{"compound": "Si₃Ge (P-4m2) with a substitutional V concentration of 7.5×10²⁰/cm³ (6.25% of Ge lattice sites)", "system": "ordered alloy, neutral dopants in a periodic supercell, undoped r2SCAN lattice parameters, without SOC", "method": "LAK on r2SCAN geometries", "remark": "not checked against measurements; the conduction band edge is ill-defined", "shift on doping of the lowest level into which the conduction band edge splits (minority spin) [eV]": -0.276, "spectral weight of the lowest level into which the conduction band edge splits (minority spin) [%]": 30, "shift on doping of the second-lowest level into which the conduction band edge splits (minority spin) [eV]": 0.230, "spectral weight of the second-lowest level into which the conduction band edge splits (minority spin) [%]": 58}
{"compound": "a single Y adatom on Rh(111)", "method": "PBEsol", "distance to the nearest Rh atom (at its lowest site) [Å]": 2.58, "height above the clean surface's outermost atom (at its lowest site) [Å]": 2.05, "Bader charge (at its lowest site) [e]": 1.39, "magnitude of its Hirshfeld spin moment (at its lowest site) [μB]": 0.00, "energy in the hcp hollow less that in the fcc hollow [eV]": -0.153}
{"compound": "MoP", "space_group": "P-6m2", "system": "Mn migration by the vacancy mechanism, on Mo's site, paired with a vacancy of Mo", "method": "PBEsol on r2SCAN geometries", "remark": "the same calculation in r2SCAN missed its lab check", "activation energy of diffusion at a fixed vacancy concentration [eV]": 3.86}
{"compound": "reaction NH* + O* → OH* + N* on Si-terminated CoSi2(111) precovered with 9.9 N per nm²", "system": "1.12 nm² surface supercell", "method": "RPBE//rev-vdW-DF2", "remark": "the surface itself rearranges; the layer rearranges into a higher form than its reference, and a lower one may exist; the program warned about an electronic state; may include a further rebuilding of the surface", "reverse activation barrier from the separately adsorbed products [eV]": 0.55}
{"compound": "antiferrodistortive STO", "system": "defect pair of an interstitial H atom and an O monovacancy, charge +1, on the O site with 2 Ti at 1.96 Å and 4 Sr at 2.67–2.85 Å", "method": "r2SCAN", "remark": "the H fills the vacancy", "Bader charge of Sr (one atom 4.8 Å from the defect's centre) [e]": 1.63, "Bader charge of O (mean over 2 atoms 5.5 Å from the defect's centre) [e]": -1.29}
{"compound": "O-vacancy defect near the interface between SiO₂ and Si(111)", "system": "distance to interface 2 = 2.2 Å, in a-SiO₂, Si coordination number 2", "method": "r2SCAN", "remark": "one site in one model; one charge is only metastable; its rebonding leaves an atom further out short of a bond; the same calculation in HSE06 missed its lab check", "transition level above valence band of Si (+2/0) [eV]": -0.52}
{"compound": "amorphous 1:2:1 indium-gallium-zinc oxide", "system": "O atom (bonded to 2 In and 1 Zn at 1.91 to 2.07 Å), no defects, quench #6", "method": "LAK on r2SCAN geometries", "remark": "such values missed their lab check; a learned potential made the glass", "quadrupole coupling C_Q of ¹⁷O [MHz]": 3.68}
{"compound": "a-In₂O₃", "system": "O atom (bonded to 4 In at 2.10 to 2.41 Å), no defects, quench #6", "method": "LAK on r2SCAN geometries", "remark": "such values missed their lab check; a learned potential made the glass", "quadrupole coupling C_Q of ¹⁷O [MHz]": 2.18}
{"compound": "amorphous In-Ga-Zn oxide (In:Ga:Zn = 1:1:2)", "system": "O atom (bonded to 1 In and 2 Zn; 2.28 Å from the defect) at an O vacancy (charge +2; the missing O was bonded to 2 In and 2 Zn; nearest metals Zn at 2.3 Å, In at 2.3 Å, In at 2.4 Å, Zn at 2.9 Å and Zn at 3.2 Å)", "method": "r2SCAN", "remark": "such values missed their lab check; a learned potential made the glass; includes a lasting rearrangement of the glass", "quadrupole coupling C_Q of ¹⁷O [MHz]": 3.29, "field-gradient asymmetry η": 0.44}
{"compound": "amorphous Ga₂O₃ containing one interstitial N₂ molecule", "system": "mean across sites adjacent to voids", "method": "r2SCAN", "remark": "a learned potential made the glass; not checked against measurements; a lower hop is often missed; one hop doesn't show how mobile it is", "lowest single-hop barrier (charge 0, N2 moves to another place) [eV]": 2.86}
{"compound": "a-In-Ga-O (cation ratio In:Ga = 1:2)", "system": "In atom (with a share of the trapped electrons; neighbours O at 2.12, 2.14 and 2.16 Å; nearest metal Ga at 2.74 Å; 1.78 Å from the defect) at an O vacancy (charge 0; the missing O was bonded to 2 In and 1 Ga; nearest metals In at 1.8 Å, Ga at 1.8 Å, In at 2.5 Å, Ga at 3.6 Å and Ga at 3.6 Å)", "method": "LAK ΔSCF on r2SCAN geometries", "remark": "not checked against measurements; a learned potential made the glass", "core-level In 3d binding-energy shift (relative to its element's mean in the defect-free film) [eV]": 0.04}
{"compound": "Ge dangling bond back-bonded to two Ge and one O near the Al₂O₃/Ge(001) interface", "system": "0.3 Å into the Ge from interface 2, the lower (001) face of Ge against Al2O3, total charge 0, reaction: Ge-H → H in one of that atom's back bonds", "method": "HISS", "remark": "one path at one site in one model; the bonds that change differ from those named; not checked against measurements", "forward barrier [eV]": 1.34}
{"compound": "protonolysis reaction WO₂ClF(g) + HF(g) → WO₂F₂(g) + HCl(g)", "method": "PW6B95-D3(BJ)//ωB97X-D3(BJ)", "remark": "the same calculation in ωB97M-V missed its lab check on activation energies", "activation enthalpy at 298 K (from separated reactants, singlet path) [kJ/mol]": 32.2}
{"compound": "one sulfur atom introduced into the amorphous W₂N structure", "system": "ensemble average over cells, no zero-point contribution", "method": "r2SCAN", "remark": "not checked against measurements; a site's energy may be too low, if the glass itself settled; the glass itself settled at a saddle, which makes this unsure; a cell of the glass isn't fully settled; the settled glass's own saddles weren't calculated, which makes the barrier unsure; a most stable site has a host atom moved to another place, and a lower one may have been missed; an unconverged hop may be higher; leaves out a cell with no converged saddle; for H in metallic glasses such barriers are mostly above the measured ones; a learned potential made the glass", "activation energy of diffusion [eV]": 3.85}
{"compound": "3C-silicon carbide", "system": "Co incorporated on the Si sublattice, 3C polytype, charge -2, spin 3/2, about Td symmetry, nucleus: C with 4 Si at 1.87 to 1.90 Å, 4.77 Å from the atom with the most spin, mean of 12 alike", "method": "PBEsol on HSE06 geometries", "isotropic ¹³C hyperfine coupling a [MHz]": 6.60, "axial ¹³C hyperfine coupling b (A∥ = a + 2b) [MHz]": 0.45, "net spin on the atom (in its Voronoi cell) [electrons]": 0.013}
{"compound": "the reaction HCOOH* → HCO* + OH* on Ru(0001) precovered with 1.3 cod per nm²", "system": "1.59 nm² cell, cod: 1,5-cyclooctadiene", "method": "rev-vdW-DF2", "remark": "this method missed its lab check on clean surfaces' barriers; any barrier to entering the layer is left out", "energy of the transition state relative to the gas-phase reactant [eV]": -0.57}